- WS2 [P63/mmc], cleavage on the (0001) plane, 2H polytype, cut between atomic planes 3.12 Å apart, with S outermost on both sides: r²SCAN+rVV10 longitudinal elastic stiffness along the plane's normal 50 GPa